amorphous HfO2 on monolayer WSe2, O atom (bonded to 4 Hf at 2.11 to 2.27 Å; 2.6 Å from the defect's centre; 5.0 Å into the amorphous HfO2 from the interface) at an O vacancy (charge 0; 6.4 Å into the amorphous HfO2 from the interface) in a stack
functional: HSE06 ΔSCF on HSE06+D3(BJ) geometries
remark: atoms' shifts narrowly missed their lab check; one small model of the interface
O 1s core-electron binding energy shift (ΔCEBE), zeroed at the interior average of the amorphous HfO$_2$ film without the defect: 0.24 eV

amorphous SiO2 on amorphous InGaZnO4 (model 2), O atom (bonded to 2 Ga at 1.88 to 1.89 Å, 1 Zn at 2.04 Å and 1 In at 2.21 Å; 2.6 Å from the defect's centre; 2.2 Å into the amorphous InGaZnO4 from the interface) at an O vacancy with added F (charge +1; 4.0 Å into the amorphous InGaZnO4 from the interface) in a stack
functional: r2SCAN ΔSCF on HSE06 geometries
remark: atoms' shifts narrowly missed their lab check; one small model of the interface; includes a wider rearrangement of the stack; atoms move off their sites
O 1s core-electron binding energy shift (ΔCEBE), zeroed at the interior average of the amorphous InGaZnO$_4$ film without the defect: 1.02 eV

amorphous In-Ga-O with In:Ga = 1:2, O atom (neighbours Ga at 1.84 Å (which has 4 O), Ga at 1.92 Å (3 O), In at 2.11 Å (5 O); 2.52 Å from the defect) at an O vacancy holding one H (charge -1; as H on metal; the missing O was bonded to 1 In and 2 Ga; nearest metals Ga at 1.8 Å, In at 2.1 Å, Ga at 2.4 Å, In at 3.0 Å and Ga at 3.6 Å)
functional: HSE06 ΔSCF on r2SCAN geometries
remark: not checked against measurements; a learned potential made the glass; it may ionize in a larger cell; metals trap two of the electrons, and in HSE06 such forms are almost never as stable as charge +1; without the cell's charged background, about 0.2 eV higher per unit of positive charge
O 1s core-level binding energy shift relative to the O average in the defect-free film: 0.56 eV

SiO$_2$-covered Si(001), O atom (bonded to 2 Si at 1.60 to 1.67 Å with an angle of 156°; 3.5 Å from the defect's centre; 0.4 Å into the amorphous SiO2 from the interface) at a Si dangling bond (backed by three Si) (charge -1; 0.5 Å into the Si from the interface) in a stack
functional: PBEsol ΔSCF on HSE06 geometries
remark: atoms' shifts narrowly missed their lab check; one small model of the interface
O 1s BE shift vs. the same atom without the defect: -0.51 eV
O 1s core-level shift in the initial-state approximation, with respect to the same atom in the absence of the defect: -0.49 eV
final-state contribution to the O 1s core-level shift relative to the same atom without the defect: -0.02 eV

a-InGaZnO$_4$ model prepared by cooling at 3 K/ps, O atom (of those within 4 Å) whose 1s level changes most at an O vacancy holding one H (charge +1)
functional: r2SCAN ΔSCF
remark: not checked against measurements; a learned potential made the glass; without the cell's charged background, about 0.2 eV higher per unit of positive charge; some sites include a lasting rearrangement of the glass
mean shift in O 1s core-electron binding energy (ΔCEBE) across 24 sites, measured from the oxygen average in the defect-free film: -0.04 eV
E$_b$(O 1s, lowest of 24 sites) − E$_b$(O 1s, defect-free film mean): -1.18 eV
E$_b$(O 1s, highest of 24 sites) − E$_b$(O 1s, defect-free film mean): 0.89 eV
O 1s core-level shift (CLS) from the mean O 1s binding energy of the defect-free film, averaged over the 4 sites with 1 In and 2 Ga nearest neighbours: 0.35 eV
O 1s BE shift vs. the defect-free film's O mean (average of the 3 sites with 1 In, 1 Ga, and 1 Zn nearest neighbors): -0.27 eV

α-alumina (space group R$\bar{3}$c, #167), O$_\text{i}$-La$_\text{Al}$ associate, charge -2, atom: O with 4 Al at 1.86 to 1.90 Å and 4 O at 2.19 to 2.40 Å, part of the defect
functional: r2SCAN ΔSCF
remark: such values missed their lab check
change in oxygen 1s binding energy from its perfect-crystal value: -2.11 eV
initial-state component of the oxygen 1s XPS chemical shift, referenced to the defect-free host: -2.19 eV
final-state term of the O 1s CLS (referenced to the defect-free bulk): 0.08 eV

amorphous Ga-Zn-O with Ga:Zn = 5:1, O atom (of a hydroxyl; neighbours Ga at 1.91 Å (which has 5 O), Ga at 1.91 Å (6 O); H at 0.971 Å; 0.97 Å from the defect) at interstitial H (charge +1; as a hydroxyl; nearest metals Ga at 2.3 Å, Ga at 2.4 Å, Ga at 2.7 Å, Ga at 2.9 Å and Ga at 3.1 Å)
functional: HSE06 ΔSCF on r2SCAN geometries
remark: a learned potential made the glass; without the cell's charged background, about 0.2 eV higher per unit of positive charge
O 1s core-level binding energy shift relative to the O average in the defect-free film: 1.05 eV

amorphous Al$_2$O$_3$/amorphous InGaZnO$_4$ heterostructure, O atom (bonded to 3 Al at 1.72 to 1.93 Å; 2.9 Å from the defect's centre; 2.9 Å into the amorphous Al2O3 from the interface) at an O vacancy with 2 N in place of 2 O beside it (charge +3; spin moment 1 μB; 0.5 Å into the amorphous Al2O3 from the interface) in a stack
functional: PBEsol ΔSCF on HSE06 geometries
remark: atoms' shifts narrowly missed their lab check; one small model of the interface; the mean of any spin-split line; includes a wider rearrangement of the stack; an unsure alignment; atoms move off their sites
O 1s core-electron binding energy shift (ΔCEBE), zeroed at the interior average of the amorphous Al$_2$O$_3$ film without the defect: 0.84 eV